Formula; Space group; System; Theory; Cell volume per atom [Å³/atom]
InGa2Al2As5; Cm, no. 8; -2% (001) biaxial strain; r2SCAN; 23
AuS; P6_3mc, no. 186; -; PBEsol; 21
Sn4Ge2Se3Te3; P3m1; -; PET-OMat-S (machine-learned potential); 29
Li2TiMoO6; P4/mmm, no. 123; -; vdW-DF; 12